formula & symmetry & functional & volume [A^3/atom] \\
\hline
Ba3Zr3Sn2C2 & P-4m2 & DFT (PBEsol) & 25 \\